Task: estimate the PBEsol ΔSCF on r²SCAN+rVV10 geometries result for an N atom (in C10H31N5Ta, which has no bond to the surface; bonded to H, 2 C and Ta; donating an H bond to O) of reacted Ta(NMe2)5 (turned into C10H31N5Ta (with H from the slab, with no bond to the surface)) on β-Si3N4(0001) with 6.0 OH and 6.0 NH per nm² (coverage 0.67 per nm²) (remark: its lab check passed, but had no case like this; the surface is metastable, as it has a lower form; other products may be lower).
Answer: core-level N 1s binding energy (from the vacuum level of the adsorbate-free surface, calibrated to one measured line) 405.19 eV and core-level N 1s binding-energy shift (relative to the substrate's own line) 2.27 eV